indium nitride InN / LAK / wavenumber of the lowest-lying optical phonon at the Brillouin zone centre (negative if imaginary): 56.85 1/cm
intermetallic TiMoRe<sub>2</sub> [Fm-3m], on the lattice of TiMoMn2 / PET-OMat-S (machine-learned potential) / wavenumber of the lowest-lying optical phonon at the Brillouin zone centre (negative if imaginary): 219.8 1/cm
cadmium chloride CdCl<sub>2</sub> [R-3m], -2% uniaxial strain along [11-20] / PBE+D3(BJ) / wavenumber of the lowest-lying optical phonon at the Brillouin zone centre (negative if imaginary): 125.7 1/cm / mean electronic dielectric constant ε<sub>∞</sub>: 3.476 / static refractive index n(0) averaged over directions: 1.864; vs measured: unstrained CdCl2 (R-3m): refractive index = 1.714 (at 589 nm, least principal value)
hexagonal Gd2O3 [P-3m1], -4.5% uniaxial strain along [1-100] / DFT-PBEsol / wavenumber of the lowest-lying optical phonon at the Brillouin zone centre (negative if imaginary): 101.6 1/cm
zirconium niobium nitride ZrNbN<sub>2</sub> [P-6m2], +3% uniaxial strain along [11-20] / PET-OMat-S (machine-learned potential) / wavenumber of the lowest-lying optical phonon at the Brillouin zone centre (negative if imaginary): 146.6 1/cm
ordered MoSe<sub>1.75</sub>Te<sub>0.25</sub> [Pm] / SevenNet-0+D3(BJ) (machine-learned potential) / wavenumber of the lowest-lying optical phonon at the Brillouin zone centre (negative if imaginary): 15.96 1/cm
SrSiP [R3] / PET-OMAD-S (machine-learned potential) / wavenumber of the lowest-lying optical phonon at the Brillouin zone centre (negative if imaginary): -134.7 1/cm
tetragonal SrC<sub>2</sub>, -1.5% uniaxial strain along [110] / PET-OMAD-S (machine-learned potential) / wavenumber of the lowest-lying optical phonon at the Brillouin zone centre (negative if imaginary): 178.3 1/cm
AlN [Fm-3m], -1% biaxial strain in the (111) plane / DFT-PBEsol / wavenumber of the lowest-lying optical phonon at the Brillouin zone centre (negative if imaginary): 487.2 1/cm / mean electronic dielectric constant ε<sub>∞</sub>: 5.096 / static refractive index n(0) averaged over directions: 2.257 / signed birefringence (n<sub>ε</sub> − n<sub>ω</sub>): 0.015; vs measured: unstrained AlN (P63mc): electronic permittivity = 4.6, refractive index = 2.15 (at 413.3 nm)
Cd<sub>2</sub>MgSeTe<sub>2</sub> [Cm] / DFT-PBEsol / wavenumber of the lowest-lying optical phonon at the Brillouin zone centre (negative if imaginary): 37.83 1/cm
MoTaN2 [P-6m2] / DFT-PBE / wavenumber of the lowest-lying optical phonon at the Brillouin zone centre (negative if imaginary): 100.3 1/cm
ScInN2 [C2/m] / DFT-PBEsol / wavenumber of the lowest-lying optical phonon at the Brillouin zone centre (negative if imaginary): 124.6 1/cm